When Al4HfTiO10 (Amm2) is calculated with r²SCAN+D3(BJ), the hole mass (harmonic mean over directions) is 1.069 m_e and the highest zone-centre vibration of the computed cell is 886.7 cm⁻¹.

When ordered Mg0.5Zn0.5Se (I-42d) is calculated with DFT-LDA, the hole mass (harmonic mean over directions) is 0.336 m_e.